DFT results

1. β-VTeO4: DFT (r2SCAN) (remark: without LO-TO splitting) highest phonon wavenumber at q = 0 (without LO–TO splitting) 941 1/cm